Al3GaPAs2Sb (P1)
functional: HSE
ΔEf: -0.50 eV per atom